Simulation summary

Pca2₁ HfO₂ with 6.25% La on cation sites, compensated by vacancies on 1.56% of O sites (relaxed lattice parameters and positions (zero stress), one Hf₃₀La₂O₆₃ SQS, no configurational averaging) was studied in r²SCAN, where its ⟨ε^S⟩, static relative permittivity equals 22.8, its static k value along the long a-axis at fixed strain equals 20.4, its static dielectric constant along b at fixed strain equals 24.0 and its κ along the polar axis c (static, fixed strain) equals 23.8. The complex formed by F at the O position and S at the O position in monoclinic HfO₂ (P2₁/c) (charge state +1, at the O site coordinated by 3 Hf at 2.04–2.14 Å) was studied in r²SCAN, where its Hf Bader charge (one atom, 3.7 Å from the defect center) equals 2.56 e, its O Bader charge (one atom, 3.9 Å from the defect center) equals -1.35 e, its O Bader charge (one atom, 4.4 Å from the defect center) equals -1.34 e and its O Bader charge (one atom, 5.6 Å from the defect center) equals -1.33 e. Within r²SCAN, Al-site Cl at the [11̄0] symmetric tilt Σ3 (112) grain boundary in CsCl-type RuAl (replacing the most tightly squeezed aluminum atom, one solute atom for every 0.87 nm²) (remark: not checked against measurements; the host has moments that may be an artifact) is found to have a solute binding energy relative to a substitutional site in bulk RuAl, negative if bound of -0.04 eV. WBr adsorbed on the W (110) facet was studied in RPBE//rev-vdW-DF2 (remark: the same calculation in rev-vdW-DF2 missed its lab check; some starts fell apart, so it may be short-lived), where its formation energy referenced to solid W and gas-phase HBr and H₂ equals -0.65 eV. Within transition-state theory on HSE06-D3(BJ)//r²SCAN+rVV10, the reaction [C2H3O2]* + Mo(NtBu)2(NMe2)2 → NMe2* + [C2H3O2]Mo(NtBu)2(NMe2) (Mo(NtBu)2(NMe2)2 = bis(tert-butylimido)bis(dimethylamido)molybdenum) at a full inhibitor layer of acetic acid (bound by AcOH + NH2* → C2H3O2* + NH3; 4.3 per nm²) on amorphous Si₃N₄, surface groups: 4.3 NH₂/nm² + 4.3 NH/nm² (at a gas pressure of 10 Pa, in a 1.16 nm² simulation cell) (remark: not checked against measurements; an unconfirmed saddle; crowded by its periodic images; its edge-sharing tetrahedra may be unusually reactive; one patch of a glass that a learned potential made; other bonds change too; the slab has a lower form; with estimated vibrations) is found to have a log10 of net reaction events per site per second at 150 °C, disregarding competing reactions of -25.1, a log10 of net reaction events per site per second at 250 °C, disregarding competing reactions of -21.3 and a log10 of net reaction events per site per second at 350 °C, disregarding competing reactions of -18.7. O_i in a-In-Ga-Zn-O (In:Ga:Zn = 1:4:1) (site where the 0 charge state forms a peroxide anion, each O coordinated to two Ga, at 1.95 and 2.09 Å for one O and 1.92 and 1.96 Å for the other) was studied in r²SCAN (remark: a learned potential made the glass; not checked against measurements, and a related check on crystals missed; a single hole may be bound too weakly; one site in one model), where its trap depth E_c − E_t (0/-) equals 1.27 eV, its trap depth E_c − E_t (-/2-) equals 1.32 eV, its trap level E_t − E_v (0/-) equals 0.29 eV and its trap level E_t − E_v (-/2-) equals 0.24 eV. Within a collision-limit estimate on PBE0-D3(BJ), the gas-phase reaction VCl3(SMe) → VCl3 + SMe (remark: not checked against measurements) is found to have a log10 of the upper-bound first-order rate constant (s⁻¹) in the high-pressure limit at 200 °C of -5.2, a log10 of the upper-bound first-order rate constant (s⁻¹) in the high-pressure limit at 300 °C of -1.1 and a log10 of the upper-bound first-order rate constant (s⁻¹) in the high-pressure limit at 400 °C of 1.8. Within rev-vdW-DF2//r²SCAN+rVV10, the reaction 1/2 F2(g) → F(surface) on initially clean Mo(110) after adsorption of 7.2 F atoms per nm² (surface unit cell of 0.84 nm²) (remark: r2SCAN+rVV10 missed its lab check) is found to have a mean ΔE_rxn from zero up to this coverage of -4.08 eV and an average reaction energy from 4.8 per nm² to this coverage of -4.12 eV. An O atom (bonded to 2 In and 2 Zn; 3.52 Å from the defect) at interstitial H (charge -1; as a hydroxyl; nearest metals Zn at 2.0 Å, In at 2.4 Å, In at 2.7 Å, In at 2.7 Å and In at 3.0 Å) in amorphous In-Zn oxide (In:Zn = 1:1) was studied in HSE06 on r²SCAN geometries (remark: such values missed their lab check; a learned potential made the glass; metals trap two of the electrons, and in HSE06 such forms are almost never as stable as charge +1), where its ¹⁷O quadrupolar coupling constant C_Q equals -2.05 MHz. Within PBEsol on HSE06 geometries, the model's only O atom bonded to two Zn and one In in the amorphous In3GaZn2O8 in a stack of amorphous In₃GaZn₂O₈ capped with amorphous HfO₂ (remark: atoms' shifts narrowly missed their lab check; one small model of the interface) is found to have an O 1s binding energy shift without final-state screening, with zero at the mean line inside the amorphous In₃GaZn₂O₈ film of -0.08 eV. Within RPBE//rev-vdW-DF2, the reaction CN* → C* + N* on Ir(111) precovered with 3.9 C per nm² (1.03 nm² cell) (remark: the barrier may be too high, as the path starts above the reactants' lowest state; the layer rearranges into a higher form than its reference, and a lower one may exist; the search may have missed a lower arrangement of the layer) is found to have a forward barrier E_a,fwd, referenced to the adsorbed reactant of 2.50 eV, a transition-state energy relative to the separately adsorbed products of 1.68 eV and a ΔΔE_TS (covered − clean, each vs. gas phase) of 1.00 eV. Gd at the Si position in zinc-blende SiC (1×10²⁰ cm⁻³ of defects in the -1 charge state, neglecting phonon-carrier scattering) was studied in HSE06 (partly with r²SCAN force constants) + T-matrix and Boltzmann transport (remark: the same calculation in r2SCAN missed its lab check on dopants that give free carriers; the defect's scattering is probably a little low; from a small supercell, whose images affect the defect strongly), where its mean phonon-defect scattering rate τ⁻¹ at a frequency of 2 THz equals 5.4 ns⁻¹, its mean phonon-defect scattering rate τ⁻¹ at a frequency of 3 THz equals 610 ns⁻¹, its mean phonon-defect scattering rate τ⁻¹ at a frequency of 4 THz equals 180 ns⁻¹, its mean phonon-defect scattering rate τ⁻¹ at a frequency of 6 THz equals 73 ns⁻¹, its mean phonon-defect scattering rate τ⁻¹ at a frequency of 8 THz equals 100 ns⁻¹ and its mean phonon-defect scattering rate τ⁻¹ at a frequency of 12 THz equals 75 ns⁻¹.